Computed values

* 3C-silicon carbide, C-site Pt (Pt_C), net charge +1, 1 unpaired e⁻, 1E20 defects/cc, free-carrier scattering omitted: r2SCAN + T-matrix and Boltzmann transport (remark: this method missed its lab check on dopants that give free carriers; the defect's scattering is probably a little low; leaves out scattering by the defect's spin or reorientation) LTC at 300 K with the defect modelled solely by changes in interatomic force constants 275 W/m·K